PET-OMat-S (machine-learned potential) predicts that Al1 Ba1 Ga1 Se6 Si1 in P1 has a bulk modulus K of 22 GPa.
HSE gives Al1 In1 K2 Te4 in I4̄2m a bulk modulus K of 18 GPa.
PET-OMat-S (machine-learned potential) gives Ta4CuPtAl4 in Amm2 a bulk modulus K of 163 GPa.
SOGGA11 gives LiAg2SbS4 in I-4 a bulk modulus K of 27 GPa.
Experiment gives RuAl (Pm-3m) a bulk modulus of 208 GPa. GGA-PBEsol gives B2 RuAl in Pm-3m a bulk modulus K of 221 GPa.
PET-OMat-S (machine-learned potential) gives Mg1 Sc1 Se2 in R3̄m a bulk modulus K of 69 GPa.
GGA-PBEsol predicts that Pb4 S4 Se1 Sr1 in Imm2 has a bulk modulus K of 57 GPa.
GGA-PBEsol gives C2 Mo1 Ta1 in P6₃/mmc a bulk modulus K of 342 GPa.
HSE predicts that Ba1 Cu2 N1 Si2 in I4/mmm has a bulk modulus K of 92 GPa.
GGA-PBEsol gives Li2 Rb1 Sb1 in R3̄m a bulk modulus K of 17 GPa.
rev-vdW-DF2 gives Bi1 P5 in Cm a bulk modulus K of 35 GPa.
GAM gives Al2 Ca1 Ni2 Pt1 in Cmmm a bulk modulus K of 111 GPa.
HSE gives Pt1 Sr2 Zn3 in R3̄m a bulk modulus K of 54 GPa.
GGA-PBEsol gives LuRu2P2 in I4/mmm a bulk modulus K of 195 GPa.
GGA-PBEsol gives Be3 Hg1 S2 Se2 in Fmm2 a bulk modulus K of 78 GPa.
PET-OMat-S+D3(BJ) (machine-learned potential) predicts that Cl1 Te1 Y1 in P4/nmm has a bulk modulus K of 68 GPa.
HSE predicts that Sr2YScNi4Zn2 in C222 has a bulk modulus K of 64 GPa.
MACE-MPA-0 (machine-learned potential) predicts that Sc4CSe3 in Cmmm has a bulk modulus K of 96 GPa.
GGA-PBEsol gives Hf1 Pd2 Si4 Ta3 in Cm a bulk modulus K of 210 GPa.
HSE predicts that Cu2 Mg1 Y1 in Fm3̄m has a bulk modulus K of 68 GPa.
PET-OMat-S (machine-learned potential) predicts that Ga2 Ni1 Se4 in P4̄2m has a bulk modulus K of 39 GPa.
PET-OMAD-S (machine-learned potential) predicts that FeB-type hafnium monosilicide has a bulk modulus K of 144 GPa.
PET-OMAD-S (machine-learned potential) gives Ag3 Mg4 Rb1 Sb4 in I4mm a bulk modulus K of 19 GPa.
GGA-PBEsol gives Bi1 S3 Sc1 in R3c a bulk modulus K of 67 GPa.